compound  space group  case  theory  remark  result
ordered Na0.75Li0.25S  #164  +2.4% biaxial strain in the (0001) plane  vdW-DF-cx  doubtful  m_h* (harmonic average over directions) 1.136 mₑ
Bi2Se  P-3m1  +1% biaxial strain in the (0001) plane, other dimensions held  DFT (LDA)  -  mean density of states in a window of roughly ±0.4 eV centred on E_F 0.547 states/eV per atom
Au2GeS3  #43  -  PET-OMat-S (machine-learned potential)  -  elastic Debye temperature θ_D 154.2 K
SbGaSe2Te  #12  +3% biaxial strain in the (100) plane  PBE+D3(BJ)  doubtful  mean density of states in a window of roughly ±0.2 eV centred on E_F 0.278 states/eV per atom; E_strained − E_unstrained 9.979 meV per atom
TlCe3  #221  +3% biaxial strain in the (001) plane, other dimensions held  DFT-PBEsol  -  mean density of states in a window of roughly ±0.2 eV centred on E_F 3.402 states/eV per atom; Fermi-surface average of v_F 1.155 10⁵ m/s; spin polarization near the Fermi level 45.60 %; highest spin magnetic moment among all atomic sites 0.805 μB; E_strained − E_unstrained 13.10 meV per atom; average in-plane stress (tensile positive) 3.038 GPa
AlCuV2  #156  -  SevenNet-0 (machine-learned potential)  -  cell volume per atom 13.9 Å^3/atom
Co4GeSi  P-6m2  -  DFT-PBEsol  doubtful: it includes the strain energy of another functional's geometry  formation energy per atom -0.28 eV atom⁻¹
Ni3Pt3CoFe  #115  -  DFT (r2SCAN)  -  total magnetic moment per atom 1.08 μB/atom
Mg3PbS4  #160  -  DFT-PBEsol  -  crystal density 3.389 g/cm³; mean nearest-neighbour (NN) spacing 2.491 Å; unit-cell edge length a 4.045 Å; lattice constant c 42.35 Å; ⟨d⟩ from the Mg site to its 4 NNs 2.458 Å
ordered Cd0.5Hg0.5S  #115  -1.5% biaxial strain in the (001) plane  MACE-MPA-0 (machine-learned potential)  -  lowest Γ-point phonon frequency excluding acoustic modes (imaginary reported as negative) 31.06 cm⁻¹
AuIn2Sb3  #164  -  PET-OMat-S (machine-learned potential)  -  C44 22.50 GPa; ν_H 0.391; longitudinal sound velocity v_l (polycrystalline) 2.739 km/s; polycrystalline shear wave velocity 1.159 km/s; elastic Debye temperature θ_D 129.4 K
PZT 50/50  #38  -1% uniaxial strain along [100]  SevenNet-l3i5 (machine-learned potential)  -  E_strained − E_unstrained 0.420 meV per atom; uniaxial stress (+ tensile, − compressive) -0.908 GPa
Ni2TiCoGe4  #6  +3% biaxial strain in the (100) plane  DFT-PBEsol  -  theoretical energy gap 0.00 eV
AlGaCO  #156  -  revPBE  -  mean density of states in a window of roughly ±0.2 eV centred on E_F 0.093 states/eV per atom; G_H 55.83 GPa; VRH Young's modulus 141.9 GPa; C11 253.8 GPa; C12 122.1 GPa; C13 61.61 GPa
GeTiO4  Cmmm  -  hybrid DFT (HSE06)  -  theoretical lowest direct band-gap energy E_dir 2.909 eV
tetragonal lithium indium oxide  -  +3% biaxial strain in the (001) plane  PBEsol+D3(BJ)  -  E_strained − E_unstrained 15.02 meV per atom; average in-plane stress (tensile positive) 6.742 GPa
Hg4Mg2S3Se3  #156  -  DFT (r2SCAN)  -  cell volume per atom 26.7 Å^3/atom
NbTiS3Se  #156  -  DFT (LDA)  -  cell volume per atom 18.6 Å^3/atom
Na2Mn3VO8  R-3m  at 2 GPa  DFT-PBEsol  -  mean density of states in a window of roughly ±0.4 eV centred on E_F 0.504 states/eV per atom; spin polarization near the Fermi level 1.02 %; highest spin magnetic moment among all atomic sites 2.651 μB
Ti7VRb3O17  #8  -  PBE+U  -  formation energy per atom -3.21 eV atom⁻¹
Zr2PbBaO6  #123  -0.5% biaxial strain in the (001) plane  HSE06@PBE  -  theoretical lowest direct band-gap energy E_dir 4.898 eV
Zn5CdS3Se3  #8  -1.5% biaxial strain in the (001) plane  DFT-PBEsol  -  distance from Zn to its farthest first-shell neighbor 2.456 Å; out-of-plane strain ε_⊥ for the (001) orientation 1.528 %
Y2NBr3  #72  at 4.5 GPa  DFT (LDA)  -  theoretical energy gap 2.76 eV
ordered Mo0.5W0.5  #123  -  r2SCAN+rVV10  -  cell volume per atom 16.1 Å^3/atom